formula; case; functional; remark; result
amorphous In-Ga-Zn-O (In:Ga:Zn = 2:3:1); O atom (bonded to 1 In and 2 Ga at 1.83 to 2.09 Å), defect-free, quenched sample 5; LAK on r2SCAN geometries; "such values missed their lab check; a learned potential made the glass"; ¹⁷O quadrupolar coupling constant C_Q 4.45 MHz
amorphous In-Ga-Zn-O (In:Ga:Zn = 1:3:2); "O atom (bonded to 1 In, 1 Ga and 2 Zn; 3.59 Å from the defect) at interstitial H (charge -1; as a hydroxyl; nearest metals Zn at 2.4 Å, Ga at 2.4 Å, In at 2.7 Å, Zn at 2.8 Å and Zn at 2.8 Å)"; r²SCAN; "such values missed their lab check; a learned potential made the glass; metals trap two of the electrons, and in HSE06 such forms are almost never as stable as charge +1"; "¹⁷O quadrupolar coupling constant C_Q -2.83 MHz; η (EFG) 0.67"
amorphous In-Ga-Zn oxide (In:Ga:Zn = 1:2:1); "O atom (bonded to 2 Ga and 1 Zn; 2.90 Å from the defect) at an O vacancy holding one H (charge +1; as H on metal; the missing O was bonded to 2 In and 1 Ga; nearest metals Ga at 1.9 Å, In at 2.3 Å, In at 2.3 Å, Zn at 3.0 Å and In at 3.7 Å)"; HSE06 on r2SCAN geometries; "such values missed their lab check; a learned potential made the glass"; ¹⁷O quadrupolar coupling constant C_Q -5.03 MHz
amorphous In-Ga-Zn-O (In:Ga:Zn = 1:3:6); O atom (bonded to 1 Ga and 3 Zn at 1.92 to 2.03 Å), defect-free, quenched sample 8; r2SCAN with semicore states; "such values missed their lab check; a learned potential made the glass"; ¹⁷O quadrupolar coupling constant C_Q 1.97 MHz
amorphous Ga-Zn-O with Ga:Zn = 5:1; "O atom (bonded to 3 Ga; 3.11 Å from the defect) at an O vacancy holding two H (charge +2; as one H on metal and a hydroxyl; the missing O was bonded to 3 Ga; nearest metals Ga at 1.8 Å, Ga at 2.0 Å, Ga at 2.2 Å, Ga at 3.1 Å and Zn at 3.6 Å)"; LAK on r2SCAN geometries; "such values missed their lab check; a learned potential made the glass"; ¹⁷O quadrupolar coupling constant C_Q 3.77 MHz
amorphous In-Ga-Zn-O (In:Ga:Zn = 2:1:1); "O atom (bonded to 2 In and 2 Zn; 3.86 Å from the defect) at interstitial H (charge +1; as a hydroxyl; nearest metals Zn at 2.5 Å, In at 2.6 Å, Zn at 2.7 Å, Ga at 2.9 Å and Zn at 2.9 Å)"; HSE06 on r2SCAN geometries; "such values missed their lab check; a learned potential made the glass; includes a lasting rearrangement of the glass"; ¹⁷O quadrupolar coupling constant C_Q 3.30 MHz
amorphous In-Ga-Zn-O (In:Ga:Zn = 1:4:1); "O atom (bonded to 1 In, 1 Ga and 1 Zn; 3.87 Å from the defect) at interstitial H (charge -1; as a hydroxyl; nearest metals Ga at 2.4 Å, Ga at 2.7 Å, In at 2.8 Å, In at 3.0 Å and Ga at 3.1 Å)"; LAK on r2SCAN geometries; "such values missed their lab check; a learned potential made the glass; metals trap two of the electrons, and in HSE06 such forms are almost never as stable as charge +1"; ¹⁷O quadrupolar coupling constant C_Q 5.05 MHz
amorphous In-Ga oxide (In:Ga = 2:1); "O atom (bonded to 2 In and 1 Ga; 3.17 Å from the defect) at an O vacancy holding one H (charge -1; as H on metal; the missing O was bonded to 1 In and 2 Ga; nearest metals Ga at 1.7 Å, Ga at 1.9 Å, In at 1.9 Å, In at 3.2 Å and In at 3.3 Å)"; r²SCAN; "such values missed their lab check; a learned potential made the glass; it may ionize in a larger cell; metals trap two of the electrons, and in HSE06 such forms are almost never as stable as charge +1; the sign means little, as η is near 1"; "¹⁷O quadrupolar coupling constant C_Q 4.51 MHz; η (EFG) 0.99"
amorphous In2O3; "O atom (bonded to 4 In; to 3 In without the defect; 2.75 Å from the defect) at an O vacancy holding two H (charge 0; as two H on metals; the missing O was bonded to 4 In; nearest metals In at 2.0 Å, In at 2.2 Å, In at 2.3 Å, In at 2.4 Å and In at 3.3 Å)"; r²SCAN; "such values missed their lab check; a learned potential made the glass"; "¹⁷O quadrupolar coupling constant C_Q 3.39 MHz; η (EFG) 0.11"
amorphous In-Ga-Zn-O (In:Ga:Zn = 1:1:2); "O atom (bonded to 1 In and 2 Ga; 2.77 Å from the defect) at an O vacancy holding two H (charge 0; as two H on metals; the missing O was bonded to 1 Ga and 2 Zn; nearest metals Ga at 1.9 Å, Zn at 1.9 Å, Zn at 2.1 Å, Zn at 3.1 Å and Ga at 3.3 Å)"; r²SCAN; "such values missed their lab check; a learned potential made the glass"; "¹⁷O quadrupolar coupling constant C_Q 5.77 MHz; η (EFG) 0.07"
amorphous In-Zn-O with In:Zn = 5:1; O atom (bonded to 4 In at 2.16 to 2.29 Å), defect-free, quenched sample 6; LAK on r2SCAN geometries; "such values missed their lab check; a learned potential made the glass; the sign means little, as η is near 1"; ¹⁷O quadrupolar coupling constant C_Q 2.91 MHz
amorphous In-Ga oxide (In:Ga = 1:5); "O atom (bonded to 1 In and 2 Ga; 3.37 Å from the defect) at interstitial H (charge -1; as H on metal; nearest metals Ga at 1.6 Å, In at 2.3 Å, Ga at 3.0 Å, In at 3.1 Å and Ga at 3.2 Å)"; LAK on r2SCAN geometries; "such values missed their lab check; a learned potential made the glass; usually not the lowest form at this charge"; ¹⁷O quadrupolar coupling constant C_Q 4.80 MHz
amorphous Ga2O3 (a-Ga2O3); "O atom (bonded to 3 Ga; 3.66 Å from the defect) at interstitial H (charge -1; as H on metal; nearest metals Ga at 1.5 Å, Ga at 2.2 Å, Ga at 2.7 Å, Ga at 2.8 Å and Ga at 2.9 Å)"; HSE06 on r2SCAN geometries; "such values missed their lab check; a learned potential made the glass; usually not the lowest form at this charge"; ¹⁷O quadrupolar coupling constant C_Q 6.15 MHz
amorphous Ga-Zn-O with Ga:Zn = 2:1; O atom (bonded to 1 Ga and 3 Zn at 1.92 to 2.12 Å), defect-free, quenched sample 5; r2SCAN with semicore states; "such values missed their lab check; a learned potential made the glass"; ¹⁷O quadrupolar coupling constant C_Q -1.35 MHz
amorphous In-Ga-O with In:Ga = 1:1; "O atom (bonded to 2 In and 2 Ga; 2.79 Å from the defect) at interstitial H (charge +1; as a hydroxyl; nearest metals Ga at 2.4 Å, Ga at 2.7 Å, In at 2.8 Å, In at 2.8 Å and In at 2.8 Å)"; HSE06 on r2SCAN geometries; "such values missed their lab check; a learned potential made the glass"; ¹⁷O quadrupolar coupling constant C_Q -3.41 MHz
amorphous In-Ga-Zn-O (In:Ga:Zn = 10:1:1); "O atom (bonded to 3 In; 2.62 Å from the defect) at an O vacancy (charge +2; the missing O was bonded to 2 In and 1 Zn; nearest metals Zn at 2.2 Å, In at 2.3 Å, In at 2.9 Å, Ga at 3.0 Å and In at 3.6 Å)"; LAK on r2SCAN geometries; "such values missed their lab check; a learned potential made the glass"; ¹⁷O quadrupolar coupling constant C_Q -4.53 MHz
amorphous Ga-Zn-O with Ga:Zn = 1:5; "O atom (bonded to 4 Zn; 2.82 Å from the defect) at an O vacancy (charge 0; the missing O was bonded to 1 Ga and 2 Zn; nearest metals Zn at 1.6 Å, Zn at 1.6 Å, Ga at 1.6 Å, Zn at 3.2 Å and Zn at 3.4 Å)"; HSE06 on r2SCAN geometries; "such values missed their lab check; a learned potential made the glass"; ¹⁷O quadrupolar coupling constant C_Q 2.23 MHz
amorphous In-Zn-O with In:Zn = 1:5; "O atom (bonded to 2 In and 2 Zn; 3.26 Å from the defect) at interstitial H (charge -1; as a hydroxyl; nearest metals Zn at 2.4 Å, Zn at 2.6 Å, Zn at 2.7 Å, Zn at 2.9 Å and Zn at 3.0 Å)"; r²SCAN; "such values missed their lab check; a learned potential made the glass; it may ionize in a larger cell; metals trap two of the electrons, and in HSE06 such forms are almost never as stable as charge +1"; "¹⁷O quadrupolar coupling constant C_Q 2.50 MHz; η (EFG) 0.61"
amorphous In-Ga-Zn-O (In:Ga:Zn = 2:1:3); "O atom (bonded to 2 In and 2 Zn; 2.64 Å from the defect) at an O vacancy holding one H (charge +1; as H on metal; the missing O was bonded to 3 In and 1 Zn; nearest metals In at 2.0 Å, In at 2.1 Å, Zn at 2.5 Å, In at 2.6 Å and Zn at 3.2 Å)"; LAK on r2SCAN geometries; "such values missed their lab check; a learned potential made the glass"; ¹⁷O quadrupolar coupling constant C_Q -2.73 MHz
amorphous In-Ga-O with In:Ga = 1:2; O atom (bonded to 2 In and 2 Ga at 1.85 to 2.37 Å), defect-free, quenched sample 3; r2SCAN with semicore states; "such values missed their lab check; a learned potential made the glass; the sign means little, as η is near 1"; ¹⁷O quadrupolar coupling constant C_Q 1.75 MHz
a-InGaZnO4 (low density, 5.53 g/cc); "O atom (bonded to 1 Ga and 3 Zn; 3.55 Å from the defect) at interstitial H (charge +1; as a hydroxyl; nearest metals Zn at 2.4 Å, Ga at 2.7 Å, Zn at 2.8 Å, Ga at 2.8 Å and Zn at 2.9 Å)"; HSE06 on r2SCAN geometries; "such values missed their lab check; a learned potential made the glass; the sign means little, as η is near 1"; ¹⁷O quadrupolar coupling constant C_Q 2.41 MHz
amorphous In-Zn-O with In:Zn = 1:1; "O atom (bonded to 1 In and 2 Zn; 3.74 Å from the defect) at an O vacancy (charge 0; the missing O was bonded to 1 In and 2 Zn; nearest metals Zn at 1.4 Å, Zn at 1.7 Å, In at 1.9 Å, Zn at 3.4 Å and Zn at 3.5 Å)"; r²SCAN; "such values missed their lab check; a learned potential made the glass"; "¹⁷O quadrupolar coupling constant C_Q 4.83 MHz; η (EFG) 0.21"
amorphous In-Zn-O with In:Zn = 1:3; "O atom (bonded to 1 In and 4 Zn; 3.63 Å from the defect) at interstitial H (charge -1; as H on metal; nearest metals Zn at 1.6 Å, Zn at 1.9 Å, In at 2.2 Å, Zn at 3.0 Å and Zn at 3.1 Å)"; LAK on r2SCAN geometries; "such values missed their lab check; a learned potential made the glass; usually not the lowest form at this charge"; ¹⁷O quadrupolar coupling constant C_Q 2.06 MHz
amorphous In-Ga-Zn-O (In:Ga:Zn = 2:1:2); "O atom (bonded to 3 In and 1 Zn; 3.60 Å from the defect) at interstitial H (charge -1; as H on metal; nearest metals Zn at 1.7 Å, Zn at 1.7 Å, In at 3.2 Å, In at 3.2 Å and Zn at 3.5 Å)"; LAK on r2SCAN geometries; "such values missed their lab check; a learned potential made the glass; usually not the lowest form at this charge"; ¹⁷O quadrupolar coupling constant C_Q -2.34 MHz